PdTe2 (palladium ditelluride), thin (10-10)-oriented layer, ~10 Å thick, outermost Te replaced by Se
functional: LDA (VWN)
near-Fermi-level density of states (DOS, window half-width ≈ 0.2 eV): 0.400 states/eV per atom